Calculated properties

Q: What does GGA-PBE give for a neutral As-on-P antisite defect (As_P) in trigonal InBPAs (space group P3m1, no. 156) (36-atom cell, from the pure elements) (remark: doubtful: it includes the strain energy of another functional's geometry)?
A: The formation energy is 0.7 eV.

Q: What does PW91 give for a neutral In-on-Ga antisite defect (In_Ga) (next to 3 As and 1 Sb) in triclinic In3Ga3As4Sb2 (space group P1, no. 1) (24-atom cell, from the pure elements) (remark: doubtful: it includes the strain energy of another functional's geometry)?
A: The formation energy is 0.3 eV.

Task: estimate the PBEsol+D3(BJ) result for a neutral Se-on-S antisite defect (Se_S) (site 2 of 4) in rhombohedral Be2Zn3S4Se (space group R3m, no. 160) (40-atom cell, from the pure elements) (remark: doubtful: it includes the strain energy of another functional's geometry).
Answer: formation energy 0.7 eV

Q: What does RPBE+D3 give for a neutral In-on-Sb antisite defect (In_Sb) (next to 3 Ga and 1 In) in trigonal GaInAsSb (space group P3m1, no. 156) (36-atom cell, from the pure elements) (remark: doubtful: it includes the strain energy of another functional's geometry)?
A: The formation energy is 1.2 eV.